Calculated properties

HSE06 run on SrPd2As2 (I4/mmm) finished: density of states within about 0.2 eV of the Fermi level = 0.319 states/eV per atom